Compound  Case  Functional  Remark  Harmonic band position averaged over modes with intensities as weights [cm^-1]
SiO2(101) (α-cristobalite, 4.9 single silanols/nm²)  band of the skeletal bend at CH bonded to two C and Hf (mixed with the bend of CH bonded to two C and Hf; the higher in wavenumber of 2 such; 3 modes per cell) at the reacting site after the step O-Hf(C5H5)2Cl* + H2O → O-Hf(C5H5)2(OH)* + HCl (earlier: HfCp2Cl2 binds at O-H and loses Cl as HCl), 1.6 nm² per periodic cell  DFT (PBEsol)  such values missed their lab check in r2SCAN+rVV10; another conformer than in r2SCAN+rVV10; the product may have lower forms  830